{"formula": "Si(100)-(2×1), with one F on each dimer atom", "case": "one impact of a neutral 50 eV Ar atom, incident at 75° from the normal, on a line that passes 0.63 Å from F 1.5 Å above the top and 1.83 Å from F 1.5 Å above the top, slab at 0 K", "xc": "r2SCAN molecular dynamics", "remark": "an atom too slow to escape was removed all the same; one trajectory, not a mean", "kinetic energy of the remaining atoms at the end of the simulation (572 fs) [eV]": 4.65, "ΔPE at the last time step (572 fs) [eV]": 12.79, "energy lost to the surrounding solid (modeled as damping) by the end of the simulation at 572 fs [eV]": 9.04}